optB88-vdW//rev-vdW-DF2 predicts that the reaction Ru(acac)3(g) + 9 Zn(C2H5)2(g) → Ru(s) + 9 Zn(g) + 45/2 C2H4(g) + 6 CO(g) + 21/2 H2(g) (acac: acetylacetonate) (remark: this method missed its lab check, putting depositions too far uphill) has an E_elec(products) − E_elec(reactants) of 27.59 eV, a Gibbs reaction energy at 200 °C, all gases at 1 bar each of -0.26 eV, a Gibbs reaction energy at 300 °C, all gases at 1 bar each of -5.31 eV and a Gibbs reaction energy at 400 °C, all gases at 1 bar each of -10.32 eV.
RPBE//rev-vdW-DF2 predicts that the reaction MoO2(acac)2(g) + 9 H2(g) → Mo(s) + 5 C2H4(g) + 6 H2O(g) (acac: acetylacetonate) (remark: this method missed its lab check, putting depositions too far uphill) has an E_elec(products) − E_elec(reactants) of -0.13 eV, a Gibbs reaction energy at 200 °C, all gases at 1 bar each of -0.87 eV, a Gibbs reaction energy at 300 °C, all gases at 1 bar each of -1.27 eV and a Gibbs reaction energy at 400 °C, all gases at 1 bar each of -1.62 eV.